DFT results

crystal  symmetry  functional  remark  result
Ti3WGa2  P4/mmm  r²SCAN  -  product of resistivity and electron mean free path along the least favourable axis 45.1 ×10⁻¹⁶ Ω m²; spin polarization P of the electric current -7 %
Sr2LaMoO6  C2/m  r2SCAN+U  -  hole effective mass along b 5.3 m0; m_h* (13° from c) 5.3 m0; hole mass 13° off the bc-plane normal 26 m0
Ba3BiN2  Cmcm  r2SCAN+rVV10  -  effective mass of electrons 0.55 m0
Rh5SnP  P4/mmm  r²SCAN  -  first-neighbor distance r(Rh–P) 2.38 Å; first-neighbor distance r(Rh–Sn) 2.78 Å
LaMgPt2Ga  I-4m2  r²SCAN  -  n(Ga 4s) per atom summed over filled states 1.4; band center ε_4s − E_F of occupied Ga states -6.81 eV; n(Ga 4p) per atom summed over filled states 2.4; band center ε_4p − E_F of occupied Ga states -3.41 eV
AuCrSe4  P2/m  r²SCAN  -  density of states effective mass for electrons 2.4 m0; conduction-band effective DOS at 300 K 9.2e+19 per cm³; energy of the next same-spin conduction band above the lowest conduction band 0.00 eV; hole effective mass m_p* 0.52 m0; hole density-of-states effective mass 0.53 m0; effective density of states in the valence band at 300 K 9.6e+18 per cm³
NiPt  I4_1/amd  r²SCAN  -  L* 87; CIELAB a* (+ red, − green) 0.00; CIELAB b* (+ yellow, − blue) 5; CIELAB chroma C* 5
C6H4CdN6O8Pb2  C2/c  r2SCAN+rVV10  -  n(H 1s) per atom summed over filled states 0.4; H 1s-band center vs. VBM (occupied states) -7.24 eV
C8H11FeO5  P2_1/m  HSE06  -  calculated direct band gap 3.65 eV
Ni7As  Fm-3m  r²SCAN  -  V/N 11 Å³ per atom
Na3DyTm2Te6  C2/m  r2SCAN+rVV10 shifted to the HSE06 gap  -  n(589 nm, E ⊥ ab) 2.70; refractive index along the b axis at 589 nm 3.00; refractive index along the a axis at 589 nm 3.00
Ba2YPt4Sn3  P-4m2  r²SCAN  -  first-neighbor distance r(Pt–Sn) 2.70 Å; first-neighbor distance r(Y–Pt) 2.83 Å; first-neighbor distance r(Ba–Pt) 3.51 Å
Rb3PrTb2Te6  C2/m  r2SCAN+rVV10  -  average QTAIM atomic volume of Rb 29.7 Å^3; average QTAIM atomic volume of Pr 22.3 Å^3; average QTAIM atomic volume of Tb 18.6 Å^3; average QTAIM atomic volume of Te 50.7 Å^3
La2Pt4GeP3  P-4m2  r²SCAN  -  L* 72; CIELAB a* (+ red, − green) -1; CIELAB b* (+ yellow, − blue) -1; CIELAB chroma C* 1
K3TlNp2O9  P-3m1  r²SCAN  -  first-neighbor distance r(Np–O) 2.00 Å; first-neighbor distance r(Tl–O) 2.25 Å; first-neighbor distance r(K–O) 2.98 Å
Sc8GeTe4Se3  R-3m  r²SCAN  -  calculated VBM–CBM gap 0.0 eV
LaThN2  R-3m  r²SCAN  -  L* 34; CIELAB a* (+ red, − green) 13; CIELAB b* (+ yellow, − blue) -24; CIELAB chroma C* 27
SrLaGa3O7  Cmm2  HSE06  -  calculated direct band gap 5.04 eV; calculated electronic band gap E_g with SOC included 5.04 eV
MgTiPd  P4/nmm  r²SCAN  -  unscreened Drude plasma energy 4.55 eV; lowest of the three principal unscreened plasma energies 3.34 eV; lowest bulk plasmon energy 10.04 eV; plasmonic figure of merit −ε′/ε″ at 633 nm 0.15; solar absorptance α_s (opaque) 37 %; daylight transmittance of a 10 nm film 17 %
Co4CuGa11  P2/m  r²SCAN  metallic, and in good metals electrons carry most of the heat  bulk modulus divided by modulus of rigidity 1.73; longitudinal wave speed c_L 5.22 km s⁻¹; shear sound velocity 2.98 km s⁻¹; Debye-averaged speed of sound 3.31 km s⁻¹; Debye temperature θ_D 399 K; minimum lattice thermal conductivity 1.0 W/(m K)
Ce2TiTaN5  Cmc21  r²SCAN  -  first-neighbor distance r(Ti–N) 1.90 Å; first-neighbor distance r(Ta–N) 2.01 Å; first-neighbor distance r(Ce–N) 2.31 Å
K2HoYTe4  P2/m  r2SCAN+rVV10  4f levels left out  E_hull 0.0 meV per atom; calculated density 5.04 g/cm^3; E_form (SOC) -1.643 eV atom⁻¹
La6AuIn2  P-62m  r²SCAN  -  formation energy per atom -0.5 eV atom⁻¹
Ca2YRh9  R-3m  r²SCAN  -  average Bader charge of Ca 1.35 e; average Bader charge of Y 1.84 e; average Bader charge of Rh -0.50 e